CdCl2-type NiCl<sub>2</sub> (R-3m, No. 166), pressurized to 3 GPa
functional: PBE+D3(BJ)
(V − V<sub>0</sub>)/V<sub>0</sub>: -8.001 %

Mg2SnSiN4 (I-4), at 8 GPa
functional: DFT (PBEsol)
(V − V<sub>0</sub>)/V<sub>0</sub>: -4.653 %

trigonal hafnium tin sulfide HfSnS<sub>4</sub> (P-3m1, No. 164), pressurized to 0.5 GPa
functional: PBE+D3(BJ)
(V − V<sub>0</sub>)/V<sub>0</sub>: -1.524 %

tetragonal zirconium niobium carbide Zr<sub>3</sub>Nb<sub>2</sub>C<sub>5</sub> (I4/mmm, No. 139), pressurized to 5 GPa
functional: DFT (PBE)
(V − V<sub>0</sub>)/V<sub>0</sub>: -1.904 %

Ru4Pt2NiAl7 (P4mm), at 12 GPa
functional: DFT (r2SCAN)
(V − V<sub>0</sub>)/V<sub>0</sub>: -4.960 %

CuSbOS (R3m), at 4 GPa
functional: DFT (PBE)
(V − V<sub>0</sub>)/V<sub>0</sub>: -5.400 %

hexagonal intermetallic PdNi<sub>2</sub> (P6<sub>3</sub>/mmc, No. 194), pressurized to 5 GPa
functional: DFT (PBEsol)
(V − V<sub>0</sub>)/V<sub>0</sub>: -2.366 %

tetragonal BiSbO<sub>4</sub> (P-4m2, No. 115), pressurized to 5 GPa
functional: DFT (PBEsol)
(V − V<sub>0</sub>)/V<sub>0</sub>: -3.338 %

Nb4TiCN4 (R3m), at 5 GPa
functional: DFT (r2SCAN)
(V − V<sub>0</sub>)/V<sub>0</sub>: -1.556 %

GeSb2Se4 (I-4m2), at 0.5 GPa
functional: DFT (PBE)
(V − V<sub>0</sub>)/V<sub>0</sub>: -0.957 %

tetragonal Zr<sub>2</sub>Ge<sub>2</sub>TeO (P4mm, No. 99), pressurized to 2.5 GPa
functional: DFT (PBE)
(V − V<sub>0</sub>)/V<sub>0</sub>: -2.404 %

In2GaAlSe6 (P-6m2), at 1 GPa
functional: DFT (PBEsol)
(V − V<sub>0</sub>)/V<sub>0</sub>: -1.469 %

Y3Ni13B2 (P6/mmm), at 4.5 GPa
functional: DFT (PBEsol)
(V − V<sub>0</sub>)/V<sub>0</sub>: -2.444 %

trigonal Al<sub>2</sub>PAs (P3m1, No. 156), pressurized to 1 GPa
functional: DFT (PBE)
(V − V<sub>0</sub>)/V<sub>0</sub>: -1.297 %

trigonal zirconium tantalum carbide Zr<sub>5</sub>TaC<sub>4</sub> (P3m1, No. 156), pressurized to 3 GPa
functional: DFT (r2SCAN)
(V − V<sub>0</sub>)/V<sub>0</sub>: -2.007 %

rhombohedral indium fluoride InF<sub>3</sub> (R-3c, No. 167), pressurized to 15 GPa
functional: DFT (r2SCAN)
(V − V<sub>0</sub>)/V<sub>0</sub>: -19.67 %

tetragonal potassium bismuth niobium oxide KBiNb<sub>2</sub>O<sub>6</sub> (P4/mmm, No. 123), pressurized to 2.5 GPa
functional: DFT (PBE)
(V − V<sub>0</sub>)/V<sub>0</sub>: -1.359 %

hexagonal platinum nickel silicide PtNiSi (P6<sub>3</sub>/mmc, No. 194), pressurized to 7.5 GPa
functional: DFT (PBEsol)
(V − V<sub>0</sub>)/V<sub>0</sub>: -2.862 %

KLaSn2O6 (P4/mmm), at 5 GPa
functional: DFT (PBE)
(V − V<sub>0</sub>)/V<sub>0</sub>: -3.201 %

tetragonal Gd<sub>2</sub>SiWO<sub>8</sub> (I-4, No. 82), pressurized to 4 GPa
functional: DFT (PBEsol)
(V − V<sub>0</sub>)/V<sub>0</sub>: -2.398 %

tetragonal K<sub>2</sub>SbNbO<sub>6</sub> (P4/mmm, No. 123), pressurized to 20 GPa
functional: DFT (PBEsol)
(V − V<sub>0</sub>)/V<sub>0</sub>: -8.674 %

In5Cl9 (R-3c), at 6 GPa
functional: DFT (PBEsol)
(V − V<sub>0</sub>)/V<sub>0</sub>: -17.14 %

tetragonal lanthanum iron aluminum oxide La<sub>2</sub>FeAlO<sub>6</sub> (P4/mmm, No. 123), pressurized to 4.5 GPa
functional: DFT (PBE)
(V − V<sub>0</sub>)/V<sub>0</sub>: -2.220 %

rhombohedral magnesium iridium arsenide MgIrAs<sub>2</sub> (R3m, No. 160), pressurized to 4.5 GPa
functional: DFT (PBE)
(V − V<sub>0</sub>)/V<sub>0</sub>: -5.522 %

trigonal intermetallic Ag<sub>2</sub>CuSn (P3m1, No. 156), pressurized to 4 GPa
functional: DFT (r2SCAN)
(V − V<sub>0</sub>)/V<sub>0</sub>: -4.370 %

rhombohedral Pb<sub>2</sub>SSe (R-3m, No. 166), pressurized to 4.5 GPa
functional: DFT (PBEsol)
(V − V<sub>0</sub>)/V<sub>0</sub>: -6.665 %

InAl5N3As3 (P3m1), at 2 GPa
functional: PBE+D3(BJ)
(V − V<sub>0</sub>)/V<sub>0</sub>: -2.508 %

In2SeS (R3m), at 2 GPa
functional: PBE+D3(BJ)
(V − V<sub>0</sub>)/V<sub>0</sub>: -5.464 %

Te-I, pressurized to 1 GPa
functional: PBE+D3(BJ)
(V − V<sub>0</sub>)/V<sub>0</sub>: -2.650 %

rhombohedral hafnium zirconium oxide HfZrO<sub>4</sub> (R-3m, No. 166), pressurized to 8 GPa
functional: DFT (PBEsol)
(V − V<sub>0</sub>)/V<sub>0</sub>: -2.846 %

trigonal hafnium niobium aluminum carbide Hf<sub>3</sub>Nb<sub>3</sub>Al<sub>2</sub>C<sub>4</sub> (P3m1, No. 156), pressurized to 8 GPa
functional: DFT (r2SCAN)
(V − V<sub>0</sub>)/V<sub>0</sub>: -3.870 %

rhombohedral magnesium zinc oxide Mg<sub>3</sub>Zn<sub>2</sub>O<sub>5</sub> (R-3m, No. 166), pressurized to 2 GPa
functional: DFT (PBE)
(V − V<sub>0</sub>)/V<sub>0</sub>: -1.247 %